Computed values

Within r²SCAN, NaMn₂P₂ (I4/mmm, tetragonal) is found to have a K_0 of 35 GPa.

LiCaNdF₆ (P3, trigonal) was studied in r2SCAN0, where its crystal density equals 4.75 g/cm3 and its energy relative to competing phases equals 39 meV/atom.

NiPtS2 (P2/m) was studied in r2SCAN+rVV10, where its net spin moment equals 0.00 Bohr magnetons per atom.

NaSr₂Mn₂As₃ (Cmcm, orthorhombic) was studied in r²SCAN, where its volume equals 24.4 Å^3/atom.

YZn4Ge2 (P4/nbm) was studied in r²SCAN, where its volume equals 17.6 Å^3/atom.

Within r2SCAN+U, MnVO3 (P-1) is found to have a G of 66 GPa and an elastic modulus (E) of 175 GPa.

Within r²SCAN, FeNi₂Au (P-1, triclinic) (remark: the magnetic order is undecided) is found to have a net spin moment of 1.12 Bohr magnetons per atom.

Within r²SCAN, CoNi4Pt (Cmmm) is found to have a crystal density of 11.77 g/cm3, an energy relative to competing phases of 21 meV/atom, a cohesive energy of 4.88 eV per atom and a N(E_F) of 0.87 per eV per atom.

MgTa₂O₅ (Cmcm, orthorhombic) was studied in r²SCAN, where its crystal density equals 7.74 g/cm3, its energy relative to competing phases equals 209 meV/atom and its cohesive energy equals 6.75 eV per atom.

Within r²SCAN, Cr₂ReC (R-3m, rhombohedral) is found to have a net spin moment of 0.00 Bohr magnetons per atom.

Cr₂Ga₃Si (C2, monoclinic) was studied in r²SCAN, where its crystal density equals 6.48 g/cm3, its energy relative to competing phases equals 146 meV/atom, its cohesive energy equals 3.37 eV per atom and its N(E_F) equals 0.40 per eV per atom.

Within r²SCAN, TcOsB4 (P-6m2) is found to have a theoretical energy band gap of 0.00 eV.

NiAl₂(P₂S₆)S₂ (C2/m, monoclinic) was studied in r2SCAN+rVV10, where its crystal density equals 2.77 g/cm3, its energy relative to competing phases equals 35 meV/atom and its cohesive energy equals 4.07 eV per atom.

As₂Te₆ (I2₁3, cubic) (no spin) was studied in r2SCAN+rVV10, where its crystal density equals 4.95 g/cm3 and its cohesive energy equals 2.46 eV per atom.

ZnNi₂GeO₅ (P2₁/m, monoclinic) was studied in r2SCAN+U, where its volume equals 10.0 Å^3/atom.

Within r2SCAN+rVV10, NbCo₃P₂ (Pmn2₁, orthorhombic) is found to have a volume of 11.6 Å^3/atom.

Mg₂Ti₃ (Cmcm, orthorhombic) was studied in r²SCAN (remark: the magnetic order is undecided), where its net spin moment equals 0.00 Bohr magnetons per atom.

Within r²SCAN, RuAl₂Si (R-3m, rhombohedral) is found to have a theoretical energy band gap of 0.00 eV.

Within r2SCAN+rVV10, Al4Ge3SiSe4 (Pm) (remark: the crystal is unstable) is found to have a decomposition energy for Se(s) loss of 1.72 eV per Se atom.

Within r²SCAN, CoRu₂ (P-3m1, trigonal) is found to have a crystal density of 11.34 g/cm3, an energy relative to competing phases of 85 meV/atom, a cohesive energy of 5.69 eV per atom and a N(E_F) of 0.87 per eV per atom.

PdPt2Au (C2/m) was studied in r²SCAN, where its net spin moment equals 0.00 Bohr magnetons per atom.

HfMoRu (Cmmm, orthorhombic) was studied in r²SCAN, where its volume equals 16.4 Å^3/atom.

Within r²SCAN, TaBe2C2 (P-3m1) is found to have a volume of 8.6 Å^3/atom.

RuIrO₅ (Cc, monoclinic) was studied in r2SCAN+rVV10, where its volume equals 10.4 Å^3/atom.